Relaxed structures from a DFT study of an O vacancy near the interface of orthorhombic Hf0.5Zr0.5O2(100) on amorphous Al2O3

They can include metastable forms and reference structures, such as a clean host or a free molecule. Learned potentials proposed many of the starting structures, and made any amorphous part.

A periodic cell (Al108Hf50O361Zr50), relaxed in HSE06:
569
Lattice="11.3553 11.343 0 -11.2586 11.343 0 0 0 24.4208" pbc="T T T"
O -7.685 8.165 0.114
O 3.619 8.177 0.118
O -3.763 8.661 0.101
O 7.525 8.679 0.107
O -6.843 10.791 0.103
O 4.485 10.78 0.098
O -5.063 12.947 0.1
O 6.266 12.936 0.104
O -4.15 15.313 0.06
O 7.175 15.307 0.067
O 1.432 3.384 0.222
O -2.677 6.094 0.174
O 1.428 14.734 0.169
O -6.561 15.837 0.227
O 4.759 15.83 0.233
O -2.633 17.453 0.168
O -1.234 10.072 0.397
O 10.071 10.066 0.389
O -0.188 6.462 0.521
O -9.523 10.953 0.52
O 1.81 10.991 0.52
O -2.291 13.528 0.488
O 9.021 13.529 0.477
O -0.124 17.793 0.513
Zr -4.903 11.12 0.947
Zr 6.417 11.104 0.947
Zr 4.139 6.377 1.051
Zr -9.335 12.93 1.117
Zr 1.961 12.983 1.136
Zr -2.392 15.596 1.149
Zr 4.198 17.716 1.055
Zr -2.423 4.245 1.16
Zr -0.206 8.311 1.243
Zr -0.154 19.65 1.215
Hf 1.059 5.061 1.422
Hf 1.126 16.405 1.42
Hf -3.748 7.208 1.504
Hf -8.061 9.714 1.461
Hf 3.245 9.73 1.461
Hf -5.727 14.398 1.474
Hf 5.594 14.381 1.469
Hf -3.704 18.56 1.506
Hf -1.394 11.962 1.552
Hf 9.927 11.981 1.569
O -7.5 13.217 1.833
O 3.827 13.173 1.805
O -3.16 10.964 1.961
O 8.164 10.961 1.957
O -0.615 4.001 2.072
O 1.539 8.62 2.077
O -0.612 15.389 2.075
O 1.585 19.934 2.066
O -5.375 6.184 2.239
O 5.928 6.189 2.234
O -1.87 7.936 2.421
O -1.801 19.28 2.418
O 0.453 1.211 2.508
O 2.781 5.561 2.515
O -6.224 10.221 2.463
O 5.082 10.205 2.466
O 0.461 12.489 2.49
O 2.847 16.987 2.521
O -3.953 14.762 2.566
O 7.357 14.76 2.567
O -7.453 8.004 2.737
O 3.843 7.975 2.736
O -5.216 12.57 2.704
O 6.103 12.558 2.71
O -2.926 5.667 2.795
O 1.672 14.748 2.789
O -2.89 17.02 2.794
O -0.759 10.299 2.879
O -0.69 21.672 2.87
O 0.365 6.46 3.078
O -4.211 8.552 3.1
O 7.105 8.554 3.102
O -8.661 10.952 3.098
O 2.649 10.956 3.115
O 0.43 17.751 3.097
O -1.866 13.124 3.21
O 9.438 13.12 3.199
O -6.377 15.307 3.222
O 4.933 15.298 3.216
Zr -2.521 9.662 3.705
Zr 8.806 9.666 3.701
Zr -6.92 11.983 3.724
Zr 4.396 11.979 3.727
Zr -0.117 2.934 3.807
Zr 2.095 7.439 3.796
Zr -0.113 14.239 3.779
Zr 2.156 18.773 3.789
Zr -4.712 5.131 3.863
Zr -4.67 16.476 3.859
Hf 3.039 4.095 4.085
Hf -1.425 6.388 4.085
Hf 5.328 8.646 4.085
Hf -5.979 8.652 4.089
Hf -10.495 10.916 4.108
Hf 0.803 10.907 4.101
Hf -3.704 13.194 4.077
Hf 7.62 13.187 4.076
Hf 3.125 15.43 4.115
Hf -1.373 17.716 4.076
O -3.579 11.128 4.631
O 7.738 11.117 4.63
O -8.116 13.369 4.583
O 3.244 13.371 4.631
O 1.011 20.217 4.648
O -1.285 4.372 4.673
O -5.849 6.62 4.707
O 5.457 6.617 4.707
O 0.964 8.875 4.658
O -1.238 15.688 4.669
O 0.157 1.286 5.14
O 2.412 5.834 5.113
O -2.087 8.118 5.093
O -6.612 10.395 5.114
O 4.698 10.39 5.113
O 0.204 12.635 5.125
O 2.47 17.173 5.122
O -2.034 19.452 5.084
O -4.32 14.886 5.186
O 6.995 14.884 5.184
O 1.319 3.555 5.395
O -3.209 5.843 5.38
O -7.742 8.125 5.385
O 3.563 8.124 5.385
O -0.916 10.379 5.45
O 5.865 12.64 5.379
O -5.459 12.65 5.37
O 1.373 14.894 5.412
O -3.153 17.178 5.38
O -0.87 21.716 5.442
O -0.161 6.596 5.806
O -4.673 8.871 5.799
O 6.63 8.862 5.797
O -9.196 11.1 5.828
O 2.104 11.102 5.829
O -2.412 13.382 5.823
O 8.9 13.383 5.826
O -6.937 15.637 5.841
O 4.406 15.648 5.839
O -0.117 17.927 5.805
Zr -2.555 4.091 6.409
Zr 4.23 6.359 6.402
Zr -0.296 8.644 6.412
Zr -4.797 10.909 6.389
Zr 6.516 10.9 6.389
Zr -9.304 13.135 6.401
Zr 2.006 13.133 6.407
Zr -2.509 15.432 6.414
Zr 4.282 17.709 6.408
Zr -0.245 19.979 6.402
Hf 0.964 5.154 6.722
Hf -3.543 7.431 6.717
Hf -8.043 9.699 6.744
Hf 3.264 9.701 6.742
Hf -1.279 11.967 6.727
Hf 10.035 11.966 6.722
Hf -5.768 14.229 6.743
Hf 5.55 14.22 6.746
Hf 1.016 16.492 6.724
Hf -3.492 18.769 6.711
O -0.722 3.999 7.304
O -5.225 6.277 7.261
O 6.079 6.268 7.254
O 1.535 8.609 7.308
O -2.994 10.838 7.317
O 8.318 10.835 7.315
O -7.476 13.068 7.294
O 3.834 13.075 7.308
O -0.676 15.342 7.307
O 1.585 19.945 7.303
O 0.465 1.12 7.732
O 2.729 5.681 7.702
O 0.507 12.464 7.729
O 2.783 17.018 7.706
O -1.778 7.962 7.763
O -6.253 10.212 7.793
O 5.054 10.213 7.793
O -3.995 14.765 7.757
O 7.316 14.764 7.759
O -1.729 19.303 7.758
O 1.616 3.401 8.049
O -2.853 5.681 7.988
O -7.406 7.963 8.007
O 3.9 7.963 8.005
O -0.663 10.214 8.042
O -5.117 12.506 8.039
O 6.195 12.503 8.043
O -2.807 17.024 7.988
O -0.61 21.554 8.036
O 1.662 14.742 8.059
O 0.386 6.307 8.446
O 7.175 8.526 8.449
O 0.437 17.648 8.448
O -4.132 8.529 8.453
O -8.608 10.819 8.498
O 2.698 10.823 8.497
O -1.848 13.126 8.481
O 9.464 13.123 8.481
O -6.353 15.337 8.488
O 4.958 15.336 8.489
Zr -0.19 2.868 9.047
Zr -4.672 5.162 9.013
Zr 2.129 7.388 9.009
Zr -6.864 11.926 9.047
Zr 4.445 11.928 9.049
Zr -0.143 14.211 9.05
Zr -4.625 16.506 9.012
Zr 2.177 18.729 9.01
Zr -2.457 9.717 9.086
Zr 8.853 9.716 9.08
Hf -10.473 10.817 9.298
Hf 0.835 10.817 9.299
Hf 3.106 4.006 9.368
Hf -1.415 6.395 9.355
Hf -5.914 8.576 9.409
Hf 5.393 8.578 9.405
Hf -3.646 13.197 9.418
Hf 7.666 13.196 9.419
Hf 3.159 15.348 9.369
Hf -1.366 17.738 9.352
O -5.916 6.54 9.834
O 5.389 6.541 9.83
O 0.949 8.815 9.927
O -8.048 13.315 9.943
O 3.261 13.315 9.949
O 1.001 20.158 9.926
O -1.219 4.372 10
O -3.58 11.177 9.981
O 7.731 11.175 9.98
O -1.172 15.716 9.999
O 2.464 5.738 10.236
O 2.513 17.079 10.239
O 0.211 1.196 10.297
O 0.26 12.539 10.296
O -4.216 14.939 10.339
O 7.092 14.937 10.342
O -1.996 8.121 10.418
O -1.947 19.463 10.414
O -3.228 5.888 10.548
O -6.552 10.337 10.508
O 4.755 10.337 10.509
O -3.181 17.232 10.545
O -0.988 10.437 10.637
O 10.322 10.436 10.634
O 1.32 3.484 10.719
O -7.767 8.063 10.668
O 3.538 8.064 10.666
O -5.51 12.695 10.721
O 5.801 12.694 10.721
O 1.368 14.826 10.723
O -4.513 8.902 11.007
O 6.793 8.902 11.005
O -0.174 6.618 11.177
O -9.182 10.93 11.195
O 2.123 10.929 11.195
O -2.356 13.372 11.162
O 8.952 13.371 11.164
O -6.887 15.582 11.232
O 4.423 15.582 11.231
O -0.124 17.962 11.175
Zr -9.379 12.904 11.529
Zr 1.928 12.904 11.531
Zr 4.107 6.281 11.638
Zr 4.157 17.622 11.64
Zr -0.189 20.102 11.65
Zr -2.676 4.162 11.655
Zr -0.239 8.76 11.652
Zr -4.786 10.863 11.703
Zr 6.523 10.863 11.701
Zr -2.63 15.506 11.652
Hf 0.802 5.057 11.89
Hf 0.852 16.402 11.889
Hf -3.425 7.419 11.965
Hf -3.379 18.763 11.96
Hf -7.912 9.541 12.12
Hf 3.396 9.541 12.119
Hf -1.247 11.959 12.178
Hf 10.062 11.958 12.178
Hf -5.937 14.073 12.231
Hf 5.377 14.074 12.23
O -5.398 6.845 12.343
O 5.906 6.848 12.339
O -0.852 4.129 12.659
O 2.354 5.936 12.728
O -2.863 10.689 12.714
O 8.445 10.685 12.711
O -0.804 15.475 12.656
O 2.405 17.276 12.731
O 1.509 8.542 12.793
O -7.849 13.324 12.771
O 3.462 13.327 12.768
O 1.559 19.884 12.792
O 0.391 1.648 12.926
O 0.436 12.992 12.926
O -4.16 14.724 12.96
O 7.153 14.725 12.965
O -2.989 5.709 13.101
O -1.625 8.091 13.13
O -0.184 10.359 13.114
O -2.944 17.052 13.096
O -1.578 19.431 13.125
O -0.134 21.7 13.113
O -6.099 9.793 13.183
O 5.209 9.792 13.184
O -5.156 12.253 13.216
O 6.152 12.253 13.214
O -7.486 7.706 13.436
O 3.818 7.709 13.433
O -3.914 8.262 13.829
O 7.393 8.255 13.831
O -1.872 1.975 13.905
Al -0.336 2.986 13.947
O 1.365 3.883 13.909
Al -5.673 7.805 13.893
Al 5.63 7.807 13.891
O -8.432 10.44 13.907
O 2.875 10.442 13.905
O -1.83 13.324 13.903
Al -0.292 14.332 13.944
O 1.414 15.222 13.914
Al 2.111 7.165 14.051
Al -2.629 9.512 14.082
Al 8.677 9.508 14.08
O -6.853 15.142 14.147
O 4.459 15.148 14.142
Al 2.161 18.509 14.05
Al 2.881 2.905 14.198
Al 1.204 9.917 14.197
Al 2.936 14.252 14.194
Al 1.252 21.259 14.2
Al -3.341 14.072 14.36
Al 7.975 14.072 14.362
O 0.312 6.379 14.473
O 0.362 17.722 14.468
Al -1.127 7.363 14.742
Al -3.578 17.09 14.743
Al -1.079 18.702 14.736
Al -3.617 5.739 14.751
O -5.37 6.082 14.796
O 5.928 6.084 14.791
Al -4.857 11.668 14.844
Al 6.453 11.67 14.843
Al -7.091 9.943 15.015
Al 4.218 9.947 15.012
Al 4.472 5.178 15.205
Al 4.526 16.522 15.205
O 1.588 8.429 15.293
O -3.524 10.55 15.27
O 7.781 10.546 15.265
O 1.636 19.77 15.292
O -3.199 4.138 15.42
Al 0.967 4.969 15.407
O 2.756 5.821 15.355
O -1.268 9.06 15.402
O -3.167 15.487 15.409
Al 1.014 16.313 15.403
O 2.807 17.162 15.357
O -1.219 20.397 15.397
O -6.027 8.524 15.494
O 5.276 8.526 15.493
O -4.254 13.15 15.494
O 7.061 13.149 15.493
O -0.496 3.868 15.593
O -10.53 10.974 15.643
O 0.781 10.976 15.641
O 2.393 13.446 15.556
O -8.941 13.452 15.559
O -0.455 15.221 15.585
O -2.385 6.609 15.735
O -2.336 17.945 15.731
O -6.241 11.317 15.809
O 5.068 11.32 15.808
O -8.062 9.928 16.535
O 3.245 9.933 16.533
Al -9.615 12.249 16.522
Al 1.715 12.242 16.512
Al -0.285 9.965 16.591
Al -0.242 21.304 16.589
Al -1.927 3.975 16.669
Al -1.892 15.34 16.651
O 4.442 4.899 16.959
Al -5.179 8.148 17.001
Al 6.121 8.149 17.002
Al 2.213 8.639 16.954
Al -3.09 10.304 16.964
Al 8.212 10.301 16.96
O 4.494 16.244 16.958
Al 2.258 19.98 16.954
O 1.166 5.236 17.229
Al -3.927 13.333 17.189
Al 7.384 13.331 17.189
O 1.212 16.575 17.224
O -2.222 2.319 17.301
O -3.445 8.63 17.334
O 7.857 8.626 17.329
O -2.175 13.676 17.267
O -4.652 6.459 17.436
O -1.486 10.906 17.446
O 9.813 10.893 17.443
O -4.611 17.804 17.43
Al 2.919 5.663 17.49
Al -6.968 11.001 17.496
Al 4.346 10.999 17.497
Al 2.966 17.002 17.482
Al -2.744 6.879 17.674
Al -2.704 18.222 17.674
O 0.458 1.37 17.774
O 3.091 7.384 17.779
O 0.719 9.169 17.815
O -3.943 11.642 17.763
O 7.347 11.637 17.751
O 0.526 12.728 17.753
O 3.131 18.721 17.78
O 0.762 20.506 17.813
O -5.958 9.416 17.931
O 5.35 9.421 17.934
O -8.474 11.978 17.857
O 2.84 11.974 17.86
O -4.809 14.573 17.883
O 6.499 14.571 17.88
Al -5.32 16.205 17.912
Al 5.989 16.203 17.915
O -2.302 5.079 17.992
O -2.275 16.422 17.987
Al 10.147 12.522 18.247
Al -1.141 12.553 18.187
O -0.977 7.156 18.266
O -0.933 18.489 18.266
Al 0.211 5.855 18.601
Al 0.258 17.189 18.599
O -6.198 11.649 18.997
O 5.108 11.648 19.008
Al -9.617 12.426 19.184
Al 1.688 12.418 19.178
O 3.104 5.345 19.312
Al 0.045 8.339 19.314
O 3.147 16.679 19.304
Al 0.087 19.674 19.308
O 1.214 7.002 19.491
Al -4.373 11.445 19.473
Al 6.936 11.456 19.464
O 1.255 18.335 19.495
Al -6.315 9.207 19.612
Al 5.001 9.221 19.62
O -3.323 6.803 19.73
O -5.4 16.282 19.678
O 5.906 16.277 19.682
O -3.28 18.148 19.726
O -1.108 2.119 19.796
O 1.674 2.839 19.763
O -0.452 4.736 19.788
Al 3.054 7.246 19.768
O -8.09 9.19 19.842
O 3.223 9.201 19.849
O -1.085 13.43 19.767
O 1.712 14.174 19.756
O -0.417 16.059 19.77
Al 3.097 18.578 19.764
O -6.319 7.47 19.874
O 4.992 7.481 19.873
Al -2.264 5.139 19.965
O -10.778 11.183 19.994
O 0.523 11.18 19.989
O 8.835 11.527 19.995
Al -2.225 16.475 19.957
O -1.473 8.899 20.15
O -2.521 11.495 20.07
O -1.431 20.243 20.143
O -3.191 3.703 20.319
Al 3.046 3.882 20.26
Al -4.999 6.455 20.35
Al 6.305 6.459 20.349
O -6.817 14.178 20.344
O 4.491 14.176 20.348
O -3.143 15.035 20.318
Al 3.088 15.217 20.252
Al 0.086 3.204 20.432
O -4.912 10.014 20.359
O 6.414 10.027 20.363
Al -6.813 12.421 20.444
O -4.47 12.976 20.362
O 6.859 12.974 20.369
Al 0.111 14.523 20.408
O -8.492 11.877 20.51
O 2.804 11.881 20.513
Al 4.481 12.42 20.45
Al -4.991 14.724 20.484
Al 6.32 14.722 20.494
Al -2.68 13.302 20.644
Al 8.646 13.325 20.641
Al -9.252 10.232 20.749
Al -1.071 10.592 20.673
Al 10.246 10.588 20.666
Al 2.052 10.236 20.756
O 0.826 8.936 20.983
O 0.868 20.279 20.973
Al -2.356 19.037 21.149
Al -2.401 7.696 21.155
O -1.988 5.99 21.578
O -1.939 17.331 21.565
O 3.037 7.175 21.811
O 3.081 18.506 21.811
O 2.543 15.63 21.942
O 2.509 4.298 21.954
O -3.569 8.717 22.038
O 7.739 8.71 22.041
O -6.256 11.636 21.966
O 5.038 11.641 21.971
O 0.223 2.771 22.147
O -4.885 6.256 22.087
Al -4.985 10.288 22.112
Al 6.311 10.303 22.115
O 0.242 14.092 22.121
O -4.842 17.603 22.087
O -5.031 14.871 22.295
O 6.293 14.862 22.304
Al 0.264 8.118 22.421
O -8.521 10.083 22.418
O 2.779 10.094 22.427
O -1.017 10.559 22.426
O 10.276 10.565 22.418
O -2.538 13.404 22.412
O 8.793 13.41 22.407
O 0.512 17.69 22.448
Al 0.314 19.446 22.405
O 0.465 6.361 22.454
O -6.01 8.889 22.571
O 5.293 8.894 22.559
Al 2.124 5.911 22.653
Al 2.171 17.238 22.652
Al -7.713 8.541 22.806
Al 3.592 8.553 22.81
Al 1.797 2.989 22.948
O -1.449 7.985 22.902
Al 1.817 14.315 22.918
O -1.398 19.322 22.897
Al -4.712 7.778 23.119
Al 6.587 7.783 23.117
Al -7.62 11.474 23.094
Al 3.68 11.482 23.115
Al -1.247 6.001 23.303
Al -1.204 17.339 23.293
Al -1.119 2.469 23.429
Al -2.466 9.576 23.418
Al 8.838 9.578 23.413
O -3.895 10.859 23.411
O 7.418 10.866 23.398
O -8.539 12.928 23.387
O 2.765 12.941 23.394
Al -3.974 13.847 23.407
Al -1.089 13.808 23.426
Al 7.361 13.839 23.417
Al -5.206 16.33 23.414
Al 6.117 16.324 23.42
O -1.249 4.224 23.8
O 0.802 8.935 23.849
Al 0.235 10.673 23.834
O -1.231 15.564 23.781
O 0.849 20.271 23.827
Al 0.27 22.01 23.826
O -0.167 1.092 24.245
O -0.132 12.435 24.24
O -5.38 6.68 24.342
O 5.912 6.687 24.339
O 2.422 5.841 24.378
O 2.475 17.164 24.378
